Calculated properties

With HSE06 ΔSCF on r2SCAN geometries, we obtain for an O atom (neighbours Ga at 1.83 Å (which has 4 O), Ga at 1.85 Å (4 O), In at 2.30 Å (3 O); 2.96 Å from the defect) at an O vacancy holding one H (charge -1; as H on metal; the missing O was bonded to 2 In and 1 Zn; nearest metals In at 1.9 Å, In at 2.0 Å, In at 2.6 Å, Ga at 3.2 Å and Ga at 3.3 Å) in amorphous InGaZnO4 (cooled at 270 K/ps) (remark: not checked against measurements; a learned potential made the glass; metals trap two of the electrons, and in HSE06 such forms are almost never as stable as charge +1; includes a lasting rearrangement of the glass; without the cell's charged background, about 0.2 eV higher per unit of positive charge) a core-level O 1s binding-energy shift (relative to its element's mean in the defect-free film) of 0.28 eV.
Calculations on an O atom (in C6H15O3Si; bonded to C and Si; accepting an H bond from O; one of 3 alike) of the adsorbed product of the step O-H* + Si(OEt)4 → O-Si(OEt)3* + EtOH on α-cristobalite SiO2(101) with 4.9 single silanols per nm² (coverage 0.61 per nm²) with r2SCAN ΔSCF on r2SCAN+rVV10 geometries (remark: not checked against measurements; the product may have lower forms) yield a core-level O 1s binding-energy shift (relative to O bonded to C and Si in gaseous Si(OEt)4) of 0.58 eV, an initial-state part of the O 1s shift (relative to O bonded to C and Si in gaseous Si(OEt)4) of 1.26 eV and a final-state (screening) part of the O 1s shift (relative to O bonded to C and Si in gaseous Si(OEt)4) of -0.68 eV.